DFT results

* trigonal Zn$_{3}$MoO$_{5}$ in P3: r²SCAN maximum local magnetic moment 1.30 μB, magnetisation μ$_{0M}$ 0.00 T, magnitude of the spin polarisation of the Fermi-level density of states 0.00 %, energy of the lowest non-ferromagnetic order relative to the ferromagnetic state -17 meV per magnetic atom
* hexagonal MnNiAs in P6$_{3}$mc: r²SCAN formation energy -0.35 eV/atom